compound, space group, case, theory, result
GeCu₂O₄, C2/c, "F substitutional on O (F_O), 1 out of 16", r²SCAN, lattice constant a 7.943 Å; lattice constant b 7.934 Å; lattice constant c 6.211 Å; mean distance from the doped site to its 3 nearest neighbours 2.108 Å; change in volume per atom 1.127 %
(1 0 0) Rb₄OBr₂ surface, I4/mmm, 8.1 Å thin film, HSE, theoretical band gap 1.48 eV
In2GaAl2P3Sb2, C2, -, SevenNet-0+D3(BJ) (machine-learned potential), shear modulus (Hill average) 21.44 GPa; Young's modulus (Hill average) 57.54 GPa; highest zone-centre vibration of the computed cell 370.8 cm⁻¹; energy of mixing from In3Al2P3Sb2 and Ga3Al2P3Sb2 in the Imm2 structure 3.458 meV/atom; Poisson's ratio (Hill average) 0.342; Vickers hardness (empirical estimate) 3.238 GPa
Mg₂GaGe, P2₁/m, -, GGA-PBEsol, elastic Debye temperature 304.9 K
Sc₂NiIn₂Sn₄, Cmmm, -, HSE, theoretical band gap 0.00 eV
Ti₄SnC₂P, P6̄m2, "W substitutional on Ti (W_Ti) (site 2 of 2), 1 out of 16", r²SCAN, substitution energy 1.60 eV
(112̄0) ordered In₀.₅Ga₀.₅P surface, P3m1, 4.0 Å thin film, r²SCAN, ionization potential 5.87 eV
Rb₂KMnF₆, I4/m, -, HISS, theoretical gap between filled and empty levels 5.003 eV; largest spin moment on one atom 3.488 μB